crystal  case  functional  remark  result
O-transfer step from adsorbed PFO to the Ru(0001) surface, PFO* → PF* + O*  -  rev-vdW-DF2  not checked against measurements  reaction energy for separately adsorbed reactants and products -0.67 eV
the reaction Ta(cyclo[CCHCHCHCH])* → Ta* + cyclo[CCHCHCHCH]* on Si-terminated TaSi2(10-12)  -  rev-vdW-DF2  this method puts whole depositions too far uphill  reaction energy for separately adsorbed reactants and products 2.03 eV
bare Mo(110) surface  reaction Ru(chd)(CO)3 → Ru(CO)3* + chd* (Ru(chd)(CO)3 = tricarbonyl(1,3-cyclohexadiene)ruthenium), 1.12 nm² cell  RPBE//r2SCAN+rVV10  not checked against measurements  ΔE_rxn (separated reactants → adsorbed products, surface annealed) -2.62 eV
a-SiO2 with an OH site density of 4.1 sites/nm²  reaction [C5H13O2Si]* + Ru(PhEt)(Et-chd) → [C5H13O2Si]Ru(PhEt)* + Et-chd (Ru(PhEt)(Et-chd) = (1-ethyl-1,4-cyclohexadiene)(ethylbenzene)ruthenium) at a full inhibitor layer of trimethoxy(propyl)silane (bound by Si(nPr)(OMe)3 + H* → SiC5H13O2* + CH4O; 2.8 per nm²), 1.45 nm² cell  r2SCAN+rVV10  not checked against measurements; one patch of a glass that a learned potential made; the slab has a lower form  reaction energy to the fully separated products, referenced to the separated reactants 2.53 eV